Si₂CSn in No. 25, under 10 GPa | PBE | volume: 16.4 Å³ per atom
ordered Pt₂Ge₀.₅Si₀.₅ in No. 12 | optB86b-vdW | volume: 16.2 Å³ per atom
Hf₂SnO₆ in No. 139, under 4 GPa | GLLB-SC | hole mass (harmonic mean over directions): 0.904 m_e
Li2PbNb2O7 in I4/mmm | PBE | lowest optical phonon at the zone centre (negative if imaginary): -144.9 cm⁻¹
In₂GaP₃ in No. 44, -1.6% strain applied along the [010] axis | PBE | hole mass (harmonic mean over directions): 0.167 m_e
BiSbS3 in Cm | PBE+D3(BJ) | mean electron effective mass: 0.20 electron masses
ordered Ge₁.₅Si₁.₅N₄ in No. 5, (010) plane strained biaxially by +2% | PBE | mean in-plane stress, positive in tension: 6.222 GPa
BaCo₄InO₇ in No. 36 | PBE+U | volume: 13.5 Å³ per atom
GaSe (gallium monoselenide), free-standing 2D crystal, strained -0.8% along both in-plane axes | PBE | electron affinity: 3.86 eV
SnGe₂SiO₈ in No. 3 | PBE | elastic Debye temperature: 671.4 K
moissanite-6H (carborundum) | PBE+D3 | formation energy: -0.30 eV per atom [experiment: formation enthalpy = -65.2 kJ/mol (6H, 298 K)]
CaAlGe in No. 187 | MACE-MPA-0 (machine-learned potential) | formation energy: -0.44 eV per atom
InYTeSe in No. 46 | r2SCAN | hole mass (harmonic mean over directions): 0.233 m_e
rock-salt scandium monobismuthide in No. 225 | r2SCAN (remark: without LO-TO splitting) | highest zone-center phonon frequency: 187 cm⁻¹
Hf2ZrTiS8 in P2/m, +2.25% shear strain between [010] and [001] | PBE+D3(BJ) | hole mass (harmonic mean over directions): 0.545 m_e | energy relative to the unstrained cell: 0.424 meV/atom | shear stress: 0.320 GPa
CoRh in No. 187 | SevenNet-0 (machine-learned potential) | volume: 12.6 Å³ per atom